First-principles data

Calculations on the reaction P(SiH3)3(g) + Cl* → P(SiH3)2* + SiH3Cl(g) (exchange with a surface group; the two bonds swap partners) at a surface Ge atom on Cl-covered Ge(111) (1.25 nm² cell) with r2SCAN+rVV10 yield a P-Ge internuclear distance across the new bond in the optimized product structure of 2.34 Å.